Calculated properties

According to BLYP, neutral antisite Co on the Ge sublattice in rhombohedral Co3Ga3Ge in R-3m (28-atom cell, from the pure elements) (remark: doubtful: it includes the strain energy of another functional's geometry) has a formation energy of -0.52 eV.
At the DFT-r2SCAN level, neutral antisite Au on the Cu sublattice (next to 2 Ag, 3 Au, 2 Cu and 3 Sn) in monoclinic AgAu3Cu2Sn2 in Pm (32-atom cell, from the pure elements) shows a formation energy of -0.16 eV.
At the DFT-HSE06 level, neutral antisite Na on the K sublattice (6-fold site) in trigonal ordered K1.5Na0.5PO3F in P-3m1 (42-atom cell, from the pure elements) (remark: doubtful: it includes the strain energy of another functional's geometry) shows a formation energy of 0.42 eV.
According to r2SCAN-L, a neutral vacant Ag site (site 5 of 5) in tetragonal Ag12GaZn3 in P4/mmm (32-atom cell, from the pure elements) (remark: doubtful: it includes the strain energy of another functional's geometry) has a formation energy of 0.38 eV.
At the DFT-PBEsol level, neutral interstitial N in trigonal Al4Ge2Y3 in P31m (27-atom cell, from the pure elements) shows a formation energy of -2.05 eV.
At the DFT-r2SCAN level, neutral antisite Ir on the Ga sublattice in rhombohedral GaIrMnRu in R3m (32-atom cell, from the pure elements) shows a formation energy of 2.76 eV.
At the SevenNet-l3i5 (machine-learned potential) level, a neutral H interstitial in NbCo4Au in F-43m (24-atom cell, from the pure elements) shows a formation energy of 0.12 eV.
At the DFT-PBEsol level, a neutral vacant Co site in tetragonal CoIn5Sm in P4/mmm (28-atom cell, from the pure elements) (remark: not the ground state) shows a formation energy of 0.67 eV.
According to DFT-HSE06, a neutral vacant Ge site in tetragonal GeV7 in I4/mmm (32-atom cell, Ge-rich) (remark: doubtful: it includes the strain energy of another functional's geometry) has a formation energy of 4.71 eV.
At the DFT-HSE06 level, a neutral vacant Zn site (13-fold site) in rhombohedral Au2CuZn4 in R-3m (28-atom cell, from the pure elements) (remark: doubtful: it includes the strain energy of another functional's geometry) shows a formation energy of 0.89 eV.
At the DFT-PBEsol level, neutral interstitial O in trigonal AgF6KSi in P312 (27-atom cell, from the pure elements) shows a formation energy of 1.61 eV.
At the DFT-r2SCAN level, neutral antisite Sr on the Ti sublattice in tetragonal As4Pd3Sr2Ti in P-4m2 (40-atom cell, from the pure elements) shows a formation energy of 0.14 eV.
According to DFT-r2SCAN, a neutral vacant Ti site in tetragonal MgTi2Zr3 in P4/mmm (24-atom cell, from the pure elements) has a formation energy of 2.12 eV.
According to DFT-HSE06, neutral antisite vanadium on the Rh sublattice in rhombohedral Hf2RhV3 in R-3m (24-atom cell, from the pure elements) (remark: doubtful: it includes the strain energy of another functional's geometry) has a formation energy of 2.36 eV.
According to DFT-r2SCAN, a neutral vacant La site in orthorhombic AsLaS in Pnma (48-atom cell, from the pure elements) has a formation energy of 8.04 eV.
At the DFT-r2SCAN level, a neutral La vacancy in LaScNi4 in F-43m (24-atom cell, from the pure elements) shows a formation energy of 0.49 eV.
According to DFT-HSE06, a neutral vacant As site in orthorhombic AsAuCs2 in Cmcm (32-atom cell, from the pure elements) (remark: doubtful: it includes the strain energy of another functional's geometry) has a formation energy of 3.07 eV.
At the DFT-r2SCAN level, a neutral vacant Ba site in tetragonal BaP2Pt2 in I4/mmm (25-atom cell, from the pure elements) shows a formation energy of 3.98 eV.
According to r2SCAN+rVV10, a neutral Bi vacancy (6-fold site) in ScBi3O6 in P21/c (40-atom cell, from the pure elements) has a formation energy of 3.48 eV.
At the WC level, a neutral Sn interstitial in triclinic Cs2SnTe4Zn2 in P-1 (27-atom cell, from the pure elements) (remark: doubtful: it includes the strain energy of another functional's geometry) shows a formation energy of 1.68 eV.
According to vdW-DF3-opt1, a neutral vacant N site (site 1 of 3) in trigonal C3HfN3Nb5 in P3m1 (48-atom cell, from the pure elements) (remark: doubtful: it includes the strain energy of another functional's geometry) has a formation energy of 3.33 eV.
According to r2SCAN+D3(BJ), neutral antisite Pd on the Au sublattice in rhombohedral AuBi4Pd2 in R-3m (28-atom cell, from the pure elements) has a formation energy of -0.32 eV.
According to MACE-MPA-0 (machine-learned potential), neutral antisite Pt on the Mg sublattice in orthorhombic Mg2Pd3Pt in Cmmm (36-atom cell, from the pure elements) has a formation energy of 1.42 eV.
At the r2SCAN+D3(BJ) level, a neutral O vacancy in Ti8C4NO3 in R-3m (32-atom cell, from the pure elements) (remark: doubtful: it includes the strain energy of another functional's geometry) shows a formation energy of 5.14 eV.
According to MS0, neutral interstitial H in tetragonal CsNaSe in P4/nmm (24-atom cell, from the pure elements) (remark: doubtful: it includes the strain energy of another functional's geometry) has a formation energy of 1.70 eV.
According to DFT-HSE06, a neutral vacant Ir site in tetragonal Ir2PdTi3 in P4/mmm (24-atom cell, from the pure elements) (remark: doubtful: it includes the strain energy of another functional's geometry) has a formation energy of 2.71 eV.
At the DFT-PBEsol level, a neutral Mn vacancy in Mn2FeB2 in P4/mbm (40-atom cell, from the pure elements) shows a formation energy of 2.59 eV.
At the DFT-PBEsol level, a neutral vacant Ti site in cubic CrO6Sr2Ti in Fm-3m (40-atom cell, from the pure elements) shows a formation energy of 9.01 eV.
According to DFT-r2SCAN, neutral interstitial H in rhombohedral Ag3KNa2P2 in R-3m (32-atom cell, from the pure elements) has a formation energy of 1.03 eV.
According to r2SCAN+SOC, a neutral vacant In site in monoclinic ordered In0.25Ga0.75As0.5Sb0.5 in C2 (32-atom cell, from the pure elements) (remark: doubtful: it includes the strain energy of another functional's geometry) has a formation energy of 2.82 eV.
According to PET-OMat-S (machine-learned potential), neutral antisite Mg on the Pd sublattice (12-fold site) in tetragonal GaMgPd5 in P4/mmm (28-atom cell, from the pure elements) has a formation energy of -1.15 eV.
At the DFT-HSE06 level, a neutral As-on-Se antisite in Sn4AsSeS2 in P2/m (32-atom cell, from the pure elements) (remark: doubtful: it includes the strain energy of another functional's geometry) shows a formation energy of 0.77 eV.